Formula & Symmetry & System & Method & Remark & Result \\
\hline
orthorhombic GeS(001)/monoclinic InTaO$_4$(010) & - & - & r2SCAN+rVV10 with HSE06 band edges & - & valence offset (film less substrate) 3.00 eV; conduction offset (film less substrate) -0.669 eV \\
NbW$_9$ & P2/m & (101) slab & r2SCAN & - & surface energy 3.7 J/m² \\
orthorhombic Cu$_2$MgSiS$_4$(010) on a monoclinic V$_2$O$_5$(001) substrate & - & - & r2SCAN+rVV10 & - & work of separation 0.366 J/m²; shortest distance across 1.94 Å; interface dipole -2.04 eV \\
Fm-3m KF(100) on C2221 Y3TaO7(010) & - & - & r2SCAN+rVV10 & - & work of separation 0.594 J/m²; shortest distance across 2.24 Å; interface dipole -2.22 eV \\
I41/a SrMoO4(001) on P4/nmm WO3(001) & - & - & r2SCAN+rVV10 & - & work of separation 0.651 J/m²; shortest distance across 2.23 Å; interface dipole -0.528 eV \\
LaRh on amorphous HfO2 & - & - & r2SCAN with HSE06 band edges & a learned potential made the glass; doubtful & hole barrier 4.44 eV \\
PY$_3$ & P6$_3$/mmc & - & PBEsol & - & shear modulus 28 GPa; Young's modulus 71 GPa \\
orthorhombic Cu$_2$GeTe$_3$(010) on an orthorhombic P$_2$O$_5$(100) substrate & - & - & r2SCAN+rVV10 & this method failed a lab check: work of separation & work of separation 0.109 J/m² \\